With r²SCAN+rVV10 with independent particles and HSE06's gap, we obtain for ZnAlSbS (R3m) an electronic permittivity by independent particles of 7.53, a spread of the onset of absorption between polarisations of 0.94 eV, a limiting solar efficiency of a film 500 nm thick of 8.3 % and an absorption coefficient at 589 nm of 1.44 per μm.
With r²SCAN+rVV10 with independent particles and r²SCAN+rVV10's gap, we obtain for ZnIn₂Te₄ (I4̄2m) an electronic permittivity by independent particles of 9.28 and a spread of the onset of absorption between polarisations of 0.31 eV.